formula; symmetry; system; method; result
InSb5Te9; P1; -; r2SCAN+D3(BJ); "lattice parameter a 4.278 Å; b lattice parameter 10.60 Å; c lattice constant 11.28 Å"
Pd2AuGa2; P4/mbm; -; r²SCAN; "lattice parameter a 7.119 Å; c lattice constant 3.033 Å; crystallographic density Dx 11.86 g/cm³; mean nearest-neighbour (NN) spacing 2.599 Å; minimum nearest-neighbour distance 2.566 Å"
Sc3InO; R-3m; P_O, site fraction 1/7; r²SCAN; "lattice parameter a 6.356 Å; c lattice constant 7.784 Å; mean dopant–neighbour distance over the 6 closest atoms 2.409 Å; relative change in mean atomic volume 4.155 %"
Ca3Zn4; Immm; -; r²SCAN; "lattice parameter a 4.022 Å; b lattice parameter 4.402 Å; c lattice constant 19.19 Å; crystallographic density Dx 3.731 g/cm³; mean nearest-neighbour (NN) spacing 2.793 Å; average distance from Zn to its 2 nearest neighbors 2.554 Å"
PdGaO2; R-3m; -; r²SCAN; "lattice parameter a 2.928 Å; c lattice constant 18.22 Å; crystallographic density Dx 7.661 g/cm³; mean nearest-neighbour (NN) spacing 1.984 Å; minimum nearest-neighbour distance 1.972 Å"
Cs5CuSb2; R-3m; -; HSE06; "lattice parameter a 6.500 Å; c lattice constant 29.82 Å; crystallographic density Dx 4.435 g/cm³; mean nearest-neighbour (NN) spacing 3.378 Å; minimum nearest-neighbour distance 2.519 Å"
TaSi2; P3212; Ir_Ta, site fraction 1/9; r²SCAN; "lattice parameter a 4.737 Å; c lattice constant 6.577 Å; mean dopant–neighbour distance over the 10 closest atoms 2.694 Å; relative change in mean atomic volume -1.213 %"
Co2HfSi2; I4/mmm; Rh_Si, site fraction 1/10; r²SCAN; "lattice parameter a 3.716 Å; c lattice constant 9.624 Å; mean dopant–neighbour distance over the 5 closest atoms 2.382 Å; relative change in mean atomic volume 1.674 %"
Ba2CaAl2As4; P-1; Ge substituting for Al, 1 in 8; r²SCAN; "lattice parameter a 4.198 Å; b lattice parameter 7.776 Å; c lattice constant 8.246 Å; mean dopant–neighbour distance over the 4 closest atoms 2.574 Å; relative change in mean atomic volume 0.422 %"
Cu2CdSnTe4; I-42m; Fe substituting for Cd, 1 in 4; r²SCAN; "lattice parameter a 6.225 Å; c lattice constant 12.29 Å; mean dopant–neighbour distance over the 4 closest atoms 2.640 Å; relative change in mean atomic volume -1.578 %"
CrPt5; P4/mmm; -; PBEsol; "lattice parameter a 2.708 Å; c lattice constant 11.78 Å; crystallographic density Dx 19.76 g/cm³; mean nearest-neighbour (NN) spacing 2.655 Å; minimum nearest-neighbour distance 2.603 Å"
AgHg2AlTe4; I-42m; -; r²SCAN; "lattice parameter a 6.503 Å; c lattice constant 12.51 Å"